Computed values

4H-carborundum, Be_{C}, at the k site of the C sublattice, magnetization 2 μB (charge state +2) and 3 μB (charge state +1), metastable geometry in charge state +2 by DFT-r2SCAN (remark: it has rearranged away from the named sites; one charge is never the lowest (negative U); such values missed their lab check) → relaxation energy (charge +2, from the geometry of charge +1) 0.80 eV, relaxation energy (charge +1, from the geometry of charge +2) 1.15 eV